A manganese-on-tin substitution in tetragonal rutile tin dioxide (charge 0, spin 3/2, about D2h symmetry, nucleus: Sn with 6 O at 2.05 to 2.08 Å, 3.15 Å from the atom with the most spin, mean of 2 alike) was studied in PBEsol on HSE06 geometries, where its spin density integrated over the atom's Voronoi cell equals 0.009 electrons.

Within PBEsol ΔSCF on HSE06 geometries, an O atom (bonded to 4 Hf at 2.05 to 2.63 Å; 1.7 Å into the amorphous HfO2 from the interface) in a stack of non-crystalline HfO2 layer over a non-crystalline InGaZn4O7 underlayer (remark: atoms' shifts narrowly missed their lab check; one small model of the interface) is found to have an oxygen 1s binding energy minus its average over the interior of the amorphous HfO2 layer of 0.38 eV, an initial-state O 1s CLS (vs. a-HfO2 interior average) of 0.31 eV and a total minus initial-state O 1s core-level shift (both relative to the mean line inside the amorphous HfO2) of 0.07 eV.